First-principles data

Calculations on CaNa₂SbH (No. 123) with r2SCAN meta-GGA yield an ab-plane effective electron mass of 0.48 m_0 and an electron effective mass along the c axis of 0.44 m_0.
Calculations on Cs₄B₉Se₉ (No. 2) with r2SCAN+rVV10 yield an electron effective mass me* at 18° to [110] of 1.7 m_0, an electron effective mass at 19° from the a axis of 3.5 m_0 and an effective mass of electrons at an angle of 6° to the normal of the ab plane of 4.4 m_0.
With r2SCAN+U+rVV10, we obtain for VTaI₆ (No. 162) an ab-plane effective electron mass of 2.6 m_0 and an electron effective mass along the c axis of 4.5 m_0.
Calculations on Mg₄KAsP₂ (No. 123) with r2SCAN meta-GGA yield an ab-plane effective electron mass of 0.35 m_0 and an electron effective mass along the c axis of 0.71 m_0.
Calculations on Fr2CuCr4O14·2H2O (P-1) with r2SCAN+U yield an effective mass of electrons at an angle of 5° to the crystallographic c axis of 25 m_0.
Calculations on C₂₂H₃₀N₄O₆ (No. 2) with r2SCAN+rVV10 yield an electron mass in a direction 21° away from the perpendicular to the b–c plane of 11 m_0 and an electron effective mass at 15° from the b axis of 23 m_0.
With r2SCAN meta-GGA, we obtain for RbHgPd2F8 (P-1) an effective mass of electrons at an angle of 3° to the crystallographic c axis of 4.2 m_0 and an electron effective mass at 2° from the a axis of 20 m_0.
Calculations on WO₃ (No. 63) with r2SCAN meta-GGA yield an electron effective mass along the c axis of 0.25 m_0, an electron effective mass along the a axis of 0.82 m_0 and an electron effective mass along the b axis of 0.83 m_0. As measured, WO3 (P21/c) has an electron mass of 0.9 m_e (298 K, approximate value).
With r2SCAN+rVV10, we obtain for Rb3Sc2NpS6 (C2/m) an electron effective mass at 4° from the a axis of 0.63 m_0, an electron effective mass along the b axis of 0.73 m_0 and an effective mass of electrons at an angle of 4° to the normal of the ab plane of 0.91 m_0.
Calculations on AgAsSe₂ (No. 148) with r2SCAN+rVV10 yield an ab-plane effective electron mass of 0.81 m_0 and an electron effective mass along the c axis of 0.62 m_0.
With r2SCAN meta-GGA, we obtain for KBC₃F₅ (No. 14) an electron effective mass along the a axis of 2.6 m_0.
Calculations on PtAgO₂ (No. 10) with r2SCAN meta-GGA yield an electron effective mass along the b axis of 0.40 m_0, an electron mass in a direction 14° away from the perpendicular to the b–c plane of 0.55 m_0 and an effective mass of electrons at an angle of 14° to the crystallographic c axis of 2.4 m_0.
With r2SCAN meta-GGA, we obtain for PaCa₂Rb₃O₆ (No. 12) an effective mass of electrons in the [101] direction of 8.0 m_0, an electron effective mass along the b axis of 15 m_0 and an electron effective mass me* at 6° to [10−1] of 30 m_0.
With r2SCAN meta-GGA, we obtain for Pb2In(PO4)(P2O7) (P21/c) an electron effective mass along the b axis of 2.0 m_0, an electron effective mass along the a axis of 2.3 m_0 and an effective electron mass along c* of 46 m_0.
With r2SCAN+rVV10, we obtain for Al₂Te₃ (No. 9) an electron effective mass along the b axis of 0.44 m_0, an effective electron mass along c* of 0.45 m_0 and an electron effective mass along the a axis of 0.90 m_0.
With r2SCAN+rVV10, we obtain for KCs₂I₃ (No. 164) an ab-plane effective electron mass of 0.36 m_0 and an electron effective mass along the c axis of 0.35 m_0.
With r2SCAN+rVV10, we obtain for Na4Y3NpSe8 (R-3m) an ab-plane effective electron mass of 0.50 m_0 and an electron effective mass along the c axis of 0.74 m_0.
With r2SCAN meta-GGA, we obtain for Y₁₅GdO₂₄ (No. 5) an electron mass in a direction 9° away from the perpendicular to the b–c plane of 0.62 m_0 and a me* perpendicular to that axis of 0.61 m_0.
With r2SCAN+U, we obtain for Sr2MnTaO6 (C2/m) an electron effective mass along the c axis of 0.41 m_0 and an electron effective mass along the b axis of 0.43 m_0.
With r2SCAN meta-GGA, we obtain for NbAmMgCaO₆ (No. 7) an electron mass in a direction 25° away from the perpendicular to the b–c plane of 4.5 m_0, an electron effective mass along the b axis of 4.7 m_0 and an electron effective mass me* at 5° to [10−1] of 20 m_0.
With r2SCAN meta-GGA, we obtain for CmMnSbO (No. 129) an ab-plane effective electron mass of 2.1 m_0 and an electron effective mass along the c axis of 3.9 m_0.
With r2SCAN+U, we obtain for WTiO₄ (No. 65) an electron effective mass along the a axis of 0.59 m_0, an electron effective mass along the c axis of 0.98 m_0 and an electron effective mass along the b axis of 7.0 m_0.
Calculations on CdMg₂As₂ (No. 156) with r2SCAN meta-GGA yield an ab-plane effective electron mass of 0.22 m_0 and an electron effective mass along the c axis of 0.20 m_0.
Calculations on K3TcO3 (Cmcm) with r2SCAN meta-GGA yield an electron effective mass along the b axis of 11 m_0, an electron effective mass along the c axis of 22 m_0 and an electron effective mass along the a axis of 24 m_0.
Calculations on TbPmCs₂O₄ (No. 10) with r2SCAN meta-GGA yield an electron effective mass at 10° from the a axis of 0.38 m_0, an electron effective mass along the b axis of 0.56 m_0 and an effective mass of electrons at an angle of 10° to the normal of the ab plane of 0.77 m_0.
With r2SCAN meta-GGA, we obtain for ordered In₀.₅Ga₀.₅F₂ (No. 12) an electron effective mass along the b axis of 0.26 m_0, an electron effective mass at 7° from the a axis of 0.96 m_0 and an effective mass of electrons at an angle of 7° to the normal of the ab plane of 2.1 m_0.
Calculations on NpCa₂O₅ (No. 15) with r2SCAN meta-GGA yield an electron effective mass along the c axis of 1.7 m_0 and an electron effective mass along the b axis of 43 m_0.
With r2SCAN+rVV10, we obtain for C₂H₃K₂O₅P (No. 14) an electron effective mass along the b axis of 12 m_0, an effective mass of electrons at an angle of 11° to the normal of the ab plane of 12 m_0 and an electron effective mass at 11° from the a axis of 29 m_0.
With r2SCAN meta-GGA, we obtain for V₈Tl₂O₂₁ (No. 12) an electron effective mass along the b axis of 0.63 m_0 and an electron effective mass along the a axis of 8.1 m_0.
Calculations on C6H14N2O10 (P-1) with r2SCAN+rVV10 yield an electron effective mass at 12° from the a axis of 3.3 m_0, an electron effective mass me* at 15° to [01−1] of 7.4 m_0 and an electron effective mass me* at 13° to [011] of 17 m_0.
With r2SCAN+rVV10, we obtain for C₈H₈ClCuN₂ (No. 2) an effective mass of electrons at an angle of 10° to the normal of the ab plane of 6.2 m_0, an electron effective mass me* at 7° to [110] of 19 m_0 and an electron effective mass me* at 10° to [1−10] of 21 m_0.
Calculations on NbNaCsBr₆ (No. 163) with r2SCAN+rVV10 yield an ab-plane effective electron mass of 3.0 m_0 and an electron effective mass along the c axis of 10 m_0.